Computed values

O₂ on Os(0001) precovered with 3/4 ML O under -3% strain
functional: PET-MAD (a learned potential)
dissociation barrier of O₂: 0.00 eV
adsorption energy of dissociatively adsorbed O₂: -4.14 eV

O₂/Mo(110) (θO = 3/4 ML)
functional: the mean of r2SCAN and BEEF-vdW
dissociation barrier of O₂: 0.00 eV
adsorption energy of dissociatively adsorbed O₂: -6.74 eV
work function prior to adsorption of O₂: 6.04 eV

O2 on a monolayer of Pt on Au(111), with oxygen at 1/4 ML
functional: HSE06 (VASP)
dissociation barrier of O₂: 1.5 eV
adsorption energy of dissociatively adsorbed O₂: -1.30 eV
work function prior to adsorption of O₂: 5.83 eV

O2 on a monolayer of Zn on Ru(0001), bare
functional: BEEF-vdW (Quantum ESPRESSO)
dissociation barrier of O₂: 0.00 eV
adsorption energy of dissociatively adsorbed O₂: -3.57 eV
work function prior to adsorption of O₂: 4.67 eV